Calculated properties

crystal & symmetry & system & functional & remark & result \\
\hline
CaPbTe2 & P4/mmm, no. 123 & under biaxial strain of +0.8% in the (001) plane & DFT (PBE) & - & me* 0.14 mₑ \\
ordered Cd0.5Zn0.5O & P3m1, no. 156 & - & DFT (PBE) & - & formation energy per atom -1.15 eV atom⁻¹ \\
Cd2Hg5S7 & R3m, no. 160 & - & PET-MAD-S 1.6 (machine-learned potential) & without LO-TO splitting & ω_max(Γ) 285 1/cm \\
Ti5Nb & Pmmm, no. 47 & under biaxial strain of +2.4% in the (010) plane & DFT (PBE) & doubtful & total energy per atom referenced to zero strain 4.054 meV atom⁻¹ \\
ordered ZnS0.25Se0.5Te0.25 & Pm, no. 6 & - & DFT (PBEsol) & - & lattice parameter a 6.569 angstrom; cell length b 4.007 angstrom; cell length c 6.935 angstrom; mass density 5.268 g/cc; avg. NN distance rNN 2.405 angstrom; cell angle beta (conventional cell) 90.08 ° \\
ordered CsGeCl1.5Br1.5 & P-4m2, no. 115 & - & DFT (PBEsol) & - & calculated lowest direct bandgap 0.803 eV \\
PtTa2P3F3 & Cm, no. 8 & - & PBE+D3(BJ) & - & lattice parameter a 12.43 angstrom; cell length b 2.744 angstrom; cell length c 9.362 angstrom; mass density 8.121 g/cc; avg. NN distance rNN 2.195 angstrom; cell angle beta (conventional cell) 115.1 ° \\
In3P2As & Pmm2 & - & PET-OMat-S+D3(BJ) (machine-learned potential) & - & bulk elastic modulus 61 GPa \\
ordered W0.25Mo0.75S2 & Imm2, no. 44 & - & DFT (PBEsol) & - & directionally averaged hole effective mass (harmonic mean) 0.749 mₑ \\
ordered Mg0.75Hg0.25S0.5Se0.5 & Pmm2, no. 25 & - & PET-OMat-S (machine-learned potential) & without LO-TO splitting & ω_max(Γ) 329 1/cm \\
Sr2RuNbO6 & I4/m, no. 87 & under biaxial strain of +1.5% in the (001) plane & DFT (PBEsol) & - & lattice parameter a 5.660 angstrom; cell length c 7.875 angstrom; mass density 6.125 g/cc; avg. NN distance rNN 2.122 angstrom; shortest center-to-vertex distance in the Sr coordination polyhedron 2.691 angstrom; maximum first-shell bond length around strontium 2.928 angstrom \\
Tl2WCl6 & Fm-3m, no. 225 & lattice parameters set to Cs2WCl6 values & r2SCAN meta-GGA & - & mean density of states in a window of roughly ±0.2 eV centred on EF 1.293 states/eV per atom \\